Calculated properties

Formula  Case  Theory  Remark  Lattice thermal conductivity at 300 K (1e17 defects/cm³) [W/(m K)]  Lattice thermal conductivity at 300 K (1e18 defects/cm³) [W/(m K)]  Lattice thermal conductivity at 300 K (1e19 defects/cm³) [W/(m K)]  Lattice thermal conductivity at 300 K (1e20 defects/cm³) [W/(m K)]
4H-SiC  tungsten dopant on a carbon site, 4H, hexagonal C site, q=+3, 1 unpaired e⁻, W in a vacancy–interstitial-like position, free-carrier scattering neglected, orientation average  PBEsol (partly with r2SCAN force constants) + T-matrix and Boltzmann transport  the same calculation in r2SCAN missed its lab check on dopants that give free carriers; the defect's scattering is probably a little low; leaves out scattering by the defect's spin or reorientation; from a small supercell, whose images affect the defect strongly  417  363  218  79.8